Computed values

With HSEsol, we obtain for the Mg2Tl(10-10) surface (P-62m, #189) (21.1 Å thick film) a calculated bandgap energy of 0.00 eV.